DFT results

When interstitial W in alpha-Al2O3 in R-3c (charge +1, spin 1/2, about Ci symmetry, nucleus: O with 4 Al at 1.86 to 2.22 Å and 1 W at 2.13 Å, 2.13 Å from the atom with the most spin, mean of 2 alike) is calculated with r2SCAN on HSE06 geometries (remark: in a test radical the isotropic part was over 25% off the all-electron value), the isotropic hyperfine interaction with the oxygen-17 nucleus is -6.48 MHz and the anisotropic ¹⁷O hyperfine coupling constant b (A∥ = a + 2b) is -5.95 MHz.
When a nearest-neighbor N(O)–Va(Zn) pair in wurtzite zinc oxide (charge +1, spin 1, about C1 symmetry, nucleus: O with 4 Zn at 1.94 to 1.98 Å, 3.34 Å from the atom with the most spin) is calculated with PBEsol on HSE06 geometries, the isotropic hyperfine interaction with the oxygen-17 nucleus is -5.10 MHz, the anisotropic ¹⁷O hyperfine coupling constant b (A∥ = a + 2b) is -1.62 MHz, the ¹⁷O CQ is -0.53 MHz and the Voronoi atomic spin population ρ is 0.019 electrons.
We ran PBEsol on HSE06 geometries on Cr on Ga's site in beta-Ga2O3 in C2/m (charge +2, spin 1/2, on the Ga site with 4 O at a mean 1.84 Å, about Cs symmetry, nucleus: O with 1 Cr at 1.67 Å and 2 Ga at 2.14 to 2.15 Å, 1.67 Å from the atom with the most spin) and found that its isotropic hyperfine interaction with the oxygen-17 nucleus is -2.08 MHz, its anisotropic ¹⁷O hyperfine coupling constant b (A∥ = a + 2b) is -9.17 MHz, its ¹⁷O CQ is 3.59 MHz and its Voronoi atomic spin population ρ is 0.023 electrons.
We ran PBEsol on HSE06 geometries on a nearest-neighbor N(O)–P(Si) pair in α-quartz silica in P3_221, #154 (charge -1, spin 1/2, about C1 symmetry, nucleus: O with 1 Si at 1.60 Å and 1 P at 1.79 Å, 1.79 Å from the atom with the most spin) (remark: this charge is never the stable one) and found that its isotropic hyperfine interaction with the oxygen-17 nucleus is -110 MHz, its anisotropic ¹⁷O hyperfine coupling constant b (A∥ = a + 2b) is -29.8 MHz, its ¹⁷O CQ is -5.07 MHz and its Voronoi atomic spin population ρ is 0.190 electrons.